1. SiMe3(OMe) adsorbed on α-quartz SiO2(0001) with 9.7 geminal silanols per nm², undissociated, 0.70 molecules/nm²: r2SCAN+rVV10 shortest O-H···O hydrogen bond length, from surface H to acceptor O 1.60 Å, largest Δr(Si–O) upon adsorption 0.024 Å, largest Δr(C–O) upon adsorption 0.012 Å, largest Δr(Si–C) upon adsorption -0.011 Å